DFT results

Crystal, Space group, Case, Theory, Remark, Result
Mg₃HfTi₂Ag₆, No. 65, under uniaxial strain of +2% in the [100] direction, AM05, -, density of states within about 0.4 eV of the Fermi level 0.768 states/eV per atom; spin polarisation near the Fermi level 4.43 %; largest spin moment on one atom 0.830 μB
TaO₂, No. 88, +4.5% [110]/[001] shear strain, DFT (PBEsol), without LO-TO splitting, highest zone-center phonon frequency 767 cm-1
La₄In₅O₁₃, No. 55, -, r2SCAN meta-GGA, -, bulk modulus 145 GPa
Mn₃Cd₁₁, No. 12, -, DFT (PBEsol), -, volume 19 Å³/atom
HfCuGa₂, No. 63, -, PET-MAD-S 1.6 (machine-learned potential), -, shear modulus (Hill average) 50.41 GPa; Young's modulus (Hill average) 132.9 GPa; Poisson's ratio (Hill average) 0.318; longitudinal speed of sound in a polycrystal 4.329 km/s; transverse speed of sound in a polycrystal 2.235 km/s; elastic Debye temperature 297.6 K
Ag2SiO3, P212121, +0.75% biaxial strain in the (001) plane, r2SCAN meta-GGA, -, longest distance from Ag to its first shell of neighbours 2.917 Å; strain normal to the (001) plane -1.304 %
CdTiCl6, R-3, -, PET-OMat-S (machine-learned potential), -, lowest optical phonon at the zone centre (negative if imaginary) 46.50 cm⁻¹
ZrPt₂Se₆, No. 12, (001) in-plane biaxial strain of +1.2%, r²SCAN+D3(BJ), -, "hole mass (harmonic mean over directions) 0.658 m_e; energy relative to the unstrained cell 1.509 meV/atom; mean in-plane stress, positive in tension 0.896 GPa"
C₅H₁₂Cl₂N₂Pd, No. 19, under 1.5 GPa pressure, r2SCAN meta-GGA, doubtful, hole mass (harmonic mean over directions) 4.591 m_e
Co₄Ni₃Pt, No. 10, -, r2SCAN meta-GGA, -, net magnetic moment 1.3 μB/atom
ordered CsCuCdSe₁.₅S₀.₅, No. 8, -, r2SCAN meta-GGA, -, volume 29 Å³/atom
Li2MnZrSe4, P2/m, spins ferromagnetic, HSE06 hybrid DFT, -, largest spin moment on one atom 4.494 μB
K₂NiPbO₄, No. 10, -, DFT (PBEsol), -, net magnetic moment 0.2 μB/atom
HfTaNbWSi₂, No. 8, -, DFT (PBEsol), -, calculated band gap 0.0 eV
Sc₂SeTe₂, No. 166, (0001) in-plane biaxial strain of +1.6%, DFT-LDA, -, calculated smallest direct gap 0.907 eV
NaSrRhF6, P312, +1.6% biaxial strain in the (0001) plane, HSE06 hybrid DFT, -, calculated band gap 4.7 eV
C8H16N2O8S2, P-1, at 1.5 GPa, rVV10, -, mean electron effective mass 3.66 m_e
SrMn₂F₆, No. 162, -, mBJ, -, largest spin moment on one atom 4.649 μB
SrFe₂Se₆, No. 162, under 1 GPa pressure, DFT-LDA, "doubtful: the cells may differ in a second way, such as a distortion that only some of them made, so their differences needn't come from the stated change", density of states within about 0.2 eV of the Fermi level 0.782 states/eV per atom; spin polarisation near the Fermi level -18.04 %; largest spin moment on one atom 0.903 μB
Al₄ZrTi₂O₁₂, No. 148, under uniaxial strain of -3% in the [112̄0] direction, rigid-ion Morse (force field), -, volume 10 Å³/atom
Mg2CdSe2Te, Cmc21, -, WC, -, hole mass (harmonic mean over directions) 0.428 m_e
TaP, Fm-3m, -, SCAN, -, density of states within about 0.2 eV of the Fermi level 0.661 states/eV per atom; mean Fermi velocity 7.666 10⁵ m/s
CSi₇, No. 115, under uniaxial strain of +3% in the [110] direction, MEAM (force field), -, volume 18 Å³/atom
AlB2-type TiB₂, No. 191, -, WC, -, density of states within about 0.2 eV of the Fermi level 0.135 states/eV per atom